tetragonal SnPdRh2 in I4/mmm, tetragonal, neutral Pd vacancy (V_Pd), supercell size: 32 atoms by vdW-DF-cx -> DOS near EF (about ±0.4 eV) 1.088 states/eV per atom
triclinic SnAg2AsSe4 in P1, triclinic by r²SCAN -> DOS near EF (about ±0.4 eV) 0.386 states/eV per atom
rhombohedral NbTi4C3N2 in R-3m, rhombohedral, neutral Nb vacancy (V_Nb), supercell size: 40 atoms by GGA-PBEsol -> DOS near EF (about ±0.4 eV) 0.261 states/eV per atom
rhombohedral CoMn3Mo2 in R-3m, rhombohedral by AM05 -> DOS near EF (about ±0.4 eV) 1.175 states/eV per atom
MnNi5Ga2 in Fmmm by r²SCAN -> DOS near EF (about ±0.4 eV) 0.657 states/eV per atom, spin polarization ratio near the Fermi energy -29.44 %, maximum site-projected spin moment 3.713 μB
tetragonal Nb5Ba2O9 in P4/mmm, tetragonal, Na substituting for Ba (Na_Ba), sublattice concentration 1/4 by MS-PBEl -> DOS near EF (about ±0.4 eV) 0.183 states/eV per atom
orthorhombic Ba4AsSe2 in Cmcm, orthorhombic, Al substituting for As (Al_As), x_Al = 25% by vdW-DF-cx -> DOS near EF (about ±0.4 eV) 0.508 states/eV per atom
Zr2Pt3Se10 in P-3m1 by HSE12s -> DOS near EF (about ±0.4 eV) 0.089 states/eV per atom